Computed values

r²SCAN gives orthorhombic AcLuS₃ (space group Cmcm) a V/N of 24.8 Å^3/atom. r²SCAN gives C15 Al₂Sr a modulus of rigidity (G) of 41 GPa and a Young's modulus E of 96 GPa. r²SCAN predicts that rhombohedral Zn₄RbSbAs₂ (space group R3̄m) has a V/N of 24.1 Å^3/atom. r²SCAN+rVV10 predicts that tetragonal CrMn₄S₅ (space group I4̄) has a formation energy per atom of -0.98 eV/atom. PBE gives rhombohedral LiInI₄ (lithium tetraiodoindate) (space group R3) a formation energy per atom of -0.78 eV/atom. r²SCAN+U predicts that monoclinic TaMnO₃F (space group Pc) has a maximum on-site magnetic moment of 4.19 Bohr magnetons, a net magnetization of 0.00 T and a FM stabilisation energy against the most favourable competing order of -8 meV per magnetic atom. r²SCAN+rVV10 gives trigonal WB₂PSe₃ (space group P3̄m1) a crystallographic density D_x of 6.70 g/cm3 and a cohesive energy (E_coh) of 5.10 eV/atom. PBE predicts that tetragonal OsTa₂ (space group I4/mmm) has a crystallographic density D_x of 18.14 g/cm3, a cohesive energy (E_coh) of 8.51 eV/atom and an electronic DOS g(E_F) of 0.70 per eV per atom.